First-principles data

Within RPBE ΔSCF on r²SCAN+rVV10 geometries, a Cl atom (bonded to Hf, and to 2 Mo of the surface) of intact adsorbed HfCl4 on O(2×1)/Mo(110) with threefold-hollow adsorption at θ_O = 0.5 (coverage 0.89 per nm²) (remark: not checked against measurements; at best metastable, as a reacted form is lower) is found to have a Cl 2p3/2 binding energy shift relative to Cl bonded to Hf in gas-phase HfCl4 (work function of the adsorbate-free surface added) of -2.18 eV.
Within RPBE ΔSCF on r²SCAN+rVV10 geometries, a Cl atom (bonded to Ta, and to Ir of the surface; one of 2 alike) of intact adsorbed TaCl5 on Ir(111)-(2×2) with 0.25 ML of O in fcc sites (coverage 0.98 per nm²) (remark: not checked against measurements; at best metastable, as a reacted form is lower; a bond of the surface opens) is found to have a Cl 2p3/2 binding energy plus the adsorbate-free surface's work function, minus the 2p3/2 binding energy of Cl bonded to Ta in gaseous TaCl5 at 2.32 Å from its heavy neighbor of -2.02 eV.
A Cl atom (bonded to B; accepting an H bond from N; one of 3 alike) of intact adsorbed BCl3 on β-Si3N4(0001) with 6.0 NH2 and 6.0 NH per nm² (coverage 0.67 per nm²) was studied in r²SCAN ΔSCF on r²SCAN+rVV10 geometries (remark: not checked against measurements), where its Cl 2p3/2 CLS vs. B-bonded Cl in gas-phase BCl3 equals -3.76 eV, its initial-state Cl 2p3/2 chemical shift referenced to B-bonded Cl in the free BCl3 molecule equals -2.54 eV and its screening contribution to the Cl 2p3/2 binding energy shift with respect to Cl bound to B in gaseous BCl3 equals -1.22 eV.
A Cl atom (bonded to 3 Ru of the surface) of adsorbed atomic Cl on bare Ru(0001) (coverage 0.99 per nm²) was studied in PBEsol ΔSCF on r²SCAN+rVV10 geometries (remark: not checked against measurements), where its Cl 2p3/2 binding energy shift relative to Cl bonded to H in gas-phase HCl (work function of the adsorbate-free surface added) equals -3.24 eV.
A Cl atom (bonded to 3 Co of the surface; one of 2 alike) of reacted Si(nPr)Cl3 (split into C3H7ClSi (on Co) and 2 × Cl (on Co)) on bare Co(0001) (coverage 1.19 per nm²) was studied in RPBE ΔSCF on r²SCAN+rVV10 geometries (remark: not checked against measurements; other products may be lower), where its core-level Cl 2p3/2 binding-energy shift (relative to Cl bonded to Si in gaseous Si(nPr)Cl3, after adding the adsorbate-free surface's work function) equals -2.51 eV.
Within r²SCAN ΔSCF on r²SCAN+rVV10 geometries, a Cl atom (in ClMoO2; bonded to Mo) of reacted MoO2Cl2 (split into ClMoO2 (on O) and Cl (on Ga)) on amorphous InGaZnO4 with a surface OH density of 6.9 nm⁻² (coverage 0.86 per nm²) (remark: not checked against measurements; one small patch, and a learned potential made the glass; the surface is metastable, as it has a lower form; other products may be lower) is found to have a Cl 2p3/2 CLS vs. Mo-bonded Cl in gas-phase MoO2Cl2 of -2.07 eV, an initial-state Cl 2p3/2 chemical shift referenced to Mo-bonded Cl in the free MoO2Cl2 molecule of -0.99 eV and a screening contribution to the Cl 2p3/2 binding energy shift with respect to Cl bound to Mo in gaseous MoO2Cl2 of -1.08 eV.
Within HSE06 ΔSCF on r²SCAN+rVV10 geometries, a Cl atom (bonded to Hf of the surface; accepting an H bond from O) of reacted SiMe3Cl (split into C3H9Si (on O) and Cl (on Hf)) on (-111)-oriented monoclinic HfO2 after surface hydroxylation (2.3 × 10¹⁴ terminal and 2.3 × 10¹⁴ bridging OH groups/cm²) (coverage 0.76 per nm²) (remark: not checked against measurements; other products may be lower) is found to have a Cl 2p3/2 binding energy shift relative to Cl bonded to Si in gas-phase trimethylchlorosilane of -2.10 eV.
A Cl atom (bonded to Ru of the surface) of intact adsorbed SnCl4 on bare RuAl(110) (coverage 1.00 per nm²) was studied in PBEsol ΔSCF on r²SCAN+rVV10 geometries (remark: not checked against measurements; partly dissociated, with a bond stretched by over 18%; at best metastable, as a reacted form is lower), where its Cl 2p3/2 binding energy shift relative to Cl bonded to Sn in gas-phase SnCl4 (work function of the adsorbate-free surface added) equals -3.81 eV.
A Cl atom (bonded to Si, and to Al of the surface) of intact adsorbed SiMe3Cl on amorphous Al2O3 with a surface fluorine density of 7.2 nm⁻² (coverage 0.90 per nm²) was studied in r²SCAN ΔSCF on r²SCAN+rVV10 geometries (remark: not checked against measurements; one small patch, and a learned potential made the glass; the surface is metastable, as it has a lower form), where its Cl 2p3/2 binding energy shift relative to Cl bonded to Si in gas-phase trimethylchlorosilane equals 1.18 eV, its initial-state part of the Cl 2p3/2 shift (relative to Cl bonded to Si in gaseous SiMe3Cl) equals 2.18 eV and its final-state (screening) part of the Cl 2p3/2 shift (relative to Cl bonded to Si in gaseous SiMe3Cl) equals -1.00 eV.
Within r²SCAN ΔSCF on r²SCAN+rVV10 geometries, a Cl atom (bonded to Zr; one of 4 alike) of intact adsorbed ZrCl4 on (OH + H)/Si(100)-(2×1) (one pair per dimer, all OH on one side of the row) (coverage 0.85 per nm²) (remark: not checked against measurements) is found to have a Cl 2p3/2 CLS vs. Zr-bonded Cl in gas-phase ZrCl4 of -3.27 eV, an initial-state Cl 2p3/2 chemical shift referenced to Zr-bonded Cl in the free ZrCl4 molecule of -1.62 eV and a screening contribution to the Cl 2p3/2 binding energy shift with respect to Cl bound to Zr in gaseous ZrCl4 of -1.65 eV.
A Cl atom (in Cl3H2HfO2Y; bonded to Hf; accepting an H bond from O; one of 3 alike) of the adsorbed product of the step Y-O-H* + HfCl4 → Y-O-HfCl3* + HCl (earlier: YCp3 binds at O-H and loses Cp as CpH, then H2O replaces the grafted group's Cp with OH, releasing CpH (twice)) on hydroxylated α-cristobalite SiO2(101) (single silanols, 4.9 OH/nm²) (coverage 0.61 per nm²) was studied in HSE06 ΔSCF on r²SCAN+rVV10 geometries (remark: not checked against measurements; one OH had gained or lost an atom beforehand, which the equation doesn't show; the product may have lower forms), where its Cl 2p3/2 CLS vs. Hf-bonded Cl in gas-phase HfCl4 equals -0.72 eV.
Within HSE06 ΔSCF on r²SCAN+rVV10 geometries, a Cl atom (bonded to Mo, and to Ti of the surface) of intact adsorbed MoO2Cl2 on clean (101) face of TiO2 in the anatase structure (coverage 0.86 per nm²) (remark: not checked against measurements; partly dissociated, with a bond stretched by over 18%) is found to have a Cl 2p3/2 CLS vs. Mo-bonded Cl in gas-phase MoO2Cl2 of -2.80 eV.